{"compound": "(1 0 0) NiS2 surface", "space_group": "Pnnm, no. 58", "system": "thickness t = 18.1 Å", "method": "PET-OMat-S (machine-learned potential)", "surface formation energy [J m⁻²]": 0.5}
{"compound": "ordered Mg0.4Cd0.6S0.6Te0.4", "space_group": "Cm, no. 8", "system": "neutral H interstitial, cell size N_atoms = 30", "method": "DFT-HSE06", "theoretical widest gap in the density of states around EF [eV]": 1.202, "theoretical energy of the lowest unoccupied state relative to the highest occupied state [eV]": 0.000}
{"compound": "(1 0 0) BaZnOS surface", "space_group": "Pca21, no. 29", "system": "thickness t = 12.5 Å", "method": "HSEsol", "remark": "doubtful: differences from other cells or methods may come from unequal k-meshes, smearings or other settings", "theoretical Eg (direct) [eV]": 3.094}
{"compound": "K2Mg3SiP4", "space_group": "C2, no. 5", "system": "Cu on the Mg site (site 1 of 3), 1 out of 9", "method": "OFR2", "remark": "doubtful: it includes the strain energy of another functional's geometry", "substitution energy [eV]": 1.7}
{"compound": "Hf3S2Se2Te2", "space_group": "C2, no. 5", "system": "isolated sheet, 2L", "method": "HSE06+D3", "ionization potential (IP) [eV]": 5.8}
{"compound": "(11-20) SrAu3 surface", "space_group": "R-3m, no. 166", "system": "thickness t = 9.3 Å", "method": "DFT (LDA)", "remark": "doubtful: it includes the strain energy of another functional's geometry", "surface formation energy [J m⁻²]": 1.0}
{"compound": "YPt5As", "space_group": "P4/mmm, no. 123", "method": "r2SCAN+SOC", "near-Fermi-level density of states (DOS, window half-width ≈ 0.4 eV) [states/eV per atom]": 0.257}
{"compound": "(0 1 0) SrLaCuSe3 surface", "space_group": "P21/m, no. 11", "system": "thickness t = 6.2 Å", "method": "DFT-HSE06", "ionization potential (IP) [eV]": 4.9}
{"compound": "ordered In0.1Ga0.1Al0.8P0.8Sb0.2", "space_group": "C2, no. 5", "method": "DFT-PBEsol", "directionally averaged hole effective mass (harmonic mean) [m_e]": 0.323, "ΔE_mix vs. Imm2 InAl4P4Sb and Imm2 GaAl4P4Sb [meV per atom]": 0.648}
{"compound": "In4Ga2AsSb5", "space_group": "P3m1", "system": "Pb substituting for In (site 2 of 4), 1 in 12", "method": "DFT-r2SCAN", "unit cell dimension a [Å]": 4.491, "cell parameter along the c axis [Å]": 22.20, "average nearest-neighbor distance at the 4-coordinate dopant site [Å]": 2.921, "relative variation of the volume per atom [%]": 0.950}
{"compound": "Mn3N2", "space_group": "P4/mmm, no. 123", "system": "Rh on the Mn site (14-fold site), 1 out of 24", "method": "DFT-r2SCAN", "near-Fermi-level density of states (DOS, window half-width ≈ 0.4 eV) [states/eV per atom]": 0.324, "spin polarisation of the electronic states near the Fermi level [%]": 1.16, "cell spin magnetic moment [μB]": 3.18, "max. atomic spin moment ms [μB]": 3.516}
{"compound": "MgYPd2", "space_group": "P4/mmm", "system": "(110) surface, 9.5 Å film", "method": "DFT-r2SCAN", "near-Fermi-level density of states (DOS, window half-width ≈ 0.2 eV) [states/eV per atom]": 0.395}
{"compound": "FePO4", "space_group": "C2, no. 5", "system": "Ge on the P site, 1 out of 4", "method": "DFT-HSE06", "theoretical widest gap in the density of states around EF [eV]": 2.651, "theoretical energy of the lowest unoccupied state relative to the highest occupied state [eV]": 0.317, "cell spin magnetic moment [μB]": 1, "max. atomic spin moment ms [μB]": 4.176}
{"compound": "(1 0 0) La2AlSi surface", "space_group": "P21/m, no. 11", "system": "thickness t = 11.7 Å", "method": "DFT-HSE06", "electron work function [eV]": 3.5}
{"compound": "MgNbCo2", "space_group": "Fm-3m", "method": "DFT-PBEsol", "near-Fermi-level density of states (DOS, window half-width ≈ 0.2 eV) [states/eV per atom]": 0.610, "mean Fermi velocity ⟨vF⟩ [10⁵ m/s]": 2.901, "spin polarisation of the electronic states near the Fermi level [%]": 63.16, "modulus of rigidity (Hill average) [GPa]": 76.65, "Hill-averaged Young's modulus [GPa]": 200.3, "second-order elastic constant C11 [GPa]": 252.9}
{"compound": "MnFe3Co", "system": "slab model of the (010) surface, ca. 8 Å thick, in the ordered crystal's own setting", "method": "DFT-PBEsol", "net magnetization [μB per atom]": 2.1}
{"compound": "ordered SrMn2Si1.5Ge0.5", "space_group": "Amm2, no. 38", "method": "SevenNet-l3i5 (machine-learned potential)", "remark": "doubtful: it relaxed to a cell whose proportions differ from the given one's by over 8%", "cell volume per atom [Å3/atom]": 18}
{"compound": "(0 1 0) Sr3In4Ge2 surface", "space_group": "C2/m, no. 12", "system": "thickness t = 9.2 Å", "method": "DFT-PBEsol", "electron work function [eV]": 3.7}
{"compound": "Al", "system": "(0001) film, about 14 Å thick, with Ti for the outermost Al", "method": "PBEsol+SOC", "near-Fermi-level density of states (DOS, window half-width ≈ 0.2 eV) [states/eV per atom]": 0.951, "max. atomic spin moment ms [μB]": 0.531, "magnitude of the largest atomic orbital magnetic moment [μB]": 0.007}
{"compound": "(1 0 0) AuCu2Zn surface", "space_group": "I4/mmm, no. 139", "system": "thickness t = 3.8 Å", "method": "DFT-PBEsol", "remark": "doubtful: the k-mesh, or the interpolation on it, may be too coarse", "near-Fermi-level density of states (DOS, window half-width ≈ 0.2 eV) [states/eV per atom]": 0.438}
{"compound": "Pt5Pd", "space_group": "P4/mmm, no. 123", "system": "Cd on the Pd site, 1 out of 4", "method": "PET-OMat-S (machine-learned potential)", "substitution energy [eV]": -0.7}
{"compound": "(1 1 0) CsAuC2 surface", "space_group": "P4/mmm, no. 123", "system": "thickness t = 10.0 Å", "method": "DFT-HSE06", "ionization potential (IP) [eV]": 5.1}
{"compound": "(0 1 0) Sr2IrGe surface", "space_group": "Amm2, no. 38", "system": "thickness t = 11.8 Å", "method": "DFT-PBEsol", "near-Fermi-level density of states (DOS, window half-width ≈ 0.2 eV) [states/eV per atom]": 0.689}
{"compound": "Sn2Pt3S3Se7", "space_group": "P3m1, no. 156", "system": "neutral Se-site vacancy (site 4 of 7), cell size N_atoms = 45", "method": "rVV10", "near-Fermi-level density of states (DOS, window half-width ≈ 0.4 eV) [states/eV per atom]": 0.239}